Crystal	Space group	System	Functional	Remark	Result
parallel-stacked WS<sub>2</sub>-on-MoS<sub>2</sub> heterobilayer in the AbA CaC configuration	-	stacking written from the bottom layer up, anion sites capitalized, lattice mismatch fully accommodated by strain	DFT-LDA	not checked against measurements	valence band edge E<sub>v</sub> relative to the vacuum above the top surface -5.486 eV; energy of the conduction band bottom with the top-side vacuum level set to zero -4.234 eV
gaseous Fe(C6H6)	-	name: (benzene)iron	CCSD(T)//ωB97X-D3(BJ)	not checked against measurements	vertical ionization potential 6.26 eV; EA_v 0.46 eV
LaCl<sub>3</sub>(s)	P63/m	etch reaction LaCl3(s) + 2 Hacac(g) → LaCl(acac)2(g) + 2 HCl(g)	ωB97M-V//r2SCAN+rVV10	only r2SCAN+rVV10 has a lab check's verdict	overall reaction energy per removed atom 2.73 eV
the gas-phase oxidative addition PtCl2(CO)2 + SiH4 → PtH(SiH3)Cl2(CO)2	-	-	transition-state theory with Eckart tunneling on ωB97M-V//ωB97X-D3(BJ)	this method missed its lab check on rates; may be far slower at low pressure	common logarithm of the limiting high-pressure reaction probability per collision at 100 °C -14.5; common logarithm of the limiting high-pressure reaction probability per collision at 200 °C -12.1; common logarithm of the limiting high-pressure reaction probability per collision at 300 °C -10.5; common logarithm of the limiting high-pressure reaction probability per collision at 400 °C -9.4
ZnInGaO4	R3m	Ta on In's site, in the growth that favours it most, with chemical potentials relative to the elements of -3.48 eV for Ta and -0.02 eV for In	r2SCAN with HSE06 band edges + a hydrogenic model with r2SCAN's band mass	not checked against measurements	formation energy at the VBM for charge state +1 -1.60 eV; formation energy at the VBM for charge state 0 1.39 eV
formation of rearranged AlCl(OCH2CF3)⁺ from AlCl2(OCH2CF3)⁺ by Cl-atom loss in the gas phase	-	-	ωB97M-V//ωB97X-D3(BJ)	not checked against measurements	energy change on dissociation at 0 K 1.20 eV
cubic BAs	F-43m	interstitial nickel atom (Ni<sub>i</sub>), zero net charge	r2SCAN + T-matrix and Boltzmann transport	this method missed its lab check; rough, as an atom is too loosely held to be harmonic	k<sub>L</sub> (300 K, defect conc. 1e17 cm⁻³) 1440 W m-1 K-1; lattice thermal conductivity (LTC) with 1 × 10^18 defects/cm^3 at T = 300 K 1340 W m-1 K-1; κ<sub>L</sub> at 300 K with 1 × 10¹⁹ defects/cm³ 835 W m-1 K-1; lattice contribution to the thermal conductivity at 300 K with 1 × 10²⁰ defects per cm³ 228 W m-1 K-1; lattice part of the thermal conductivity at 300 K with 1 × 10²¹ defects per cm³ 48.7 W m-1 K-1
upward diffusion of subsurface carbon at the Ni/Si-terminated (111) facet of NiSi	-	axes b < a < c, 1.3 C atoms/nm², from its most stable site up to 2.15 Å deep to that on the surface	RPBE + harmonic transition-state theory on rescaled rev-vdW-DF2 geometries and vibrations	not checked against measurements; a host atom moved far off its site; the saddle leads to a state with a displaced host atom	log10 k (k in s⁻¹) at 200 °C 5.5; log10 k (k in s⁻¹) at 300 °C 6.8; log10 k (k in s⁻¹) at 400 °C 7.7
amorphous phase of In-Ga-Zn-O with 1:1:4 cation stoichiometry	-	Zn atom (bonded to 4 O; 3.29 Å from the defect) at interstitial H (charge +1; as a hydroxyl; nearest metals Ga at 2.5 Å, Zn at 2.5 Å, Zn at 2.6 Å, Zn at 2.7 Å and In at 2.8 Å)	HSE06 on r2SCAN geometries	such values missed their lab check; a learned potential made the glass	QCC C_Q for Zn-67 19.4 MHz
amorphous phase of In-Ga-Zn-O with 3:1:1 cation stoichiometry	-	Ga atom (bonded to 4 O; 3.13 Å from the defect) at interstitial H (charge +1; as a hydroxyl; nearest metals Zn at 2.4 Å, Zn at 2.4 Å, In at 2.6 Å, Zn at 2.8 Å and Zn at 2.9 Å)	r2SCAN meta-GGA	such values missed their lab check; a learned potential made the glass	⁷¹Ga quadrupole coupling constant (C_Q) 15.4 MHz; η (EFG) 0.32
bare TiN(100)	-	reaction [C2H6N]* + Ru(EtCp)(dmpd) → dmpd* + [C2H6N]Ru(EtCp) (Ru(EtCp)(dmpd) = (2,4-dimethylpentadienyl)(ethylcyclopentadienyl)ruthenium) at a full inhibitor layer of bis(dimethylamino)dimethylsilane (bound by SiMe2(NMe2)2 → SiC4H12N* + C2H6N*; 1.1 per nm²), 1.78 nm² cell	r2SCAN+rVV10	not checked against measurements; a higher saddle may lie on the way; a structure isn't fully relaxed; from a constrained structure, not a true saddle; the true top may be higher	E<sub>TS</sub> relative to the separated reactants 2.99 eV
Al substituting for Hf paired with an O vacancy at the 180° domain wall on (010) in polar orthorhombic (Pca2₁) HfO<sub>2</sub>	-	for a complex in the +1 charge state at (0, 0, 0) and (-0.25, -0.25, -0.25) of the nonpolar parent cell, one per 53 Å² of wall, 3-fold oxygen site, tetragonal distortion unreversed, polar layers in registry	LDA on r2SCAN+rVV10 geometries	not checked against measurements; the defect partly reverses its neighbours; uncorrected for its images' field, which can attract the wall	abs(ΔE) between the two domains 0.743 eV